Computed values

NaSb(CO3)2 (R-3) was studied in HSE06, on the structure from r²SCAN, of the electrons alone, at long wavelengths, where its optical birefringence from the HSE06 hybrid functional equals 0.386 and its n_HSE06 equals 1.850.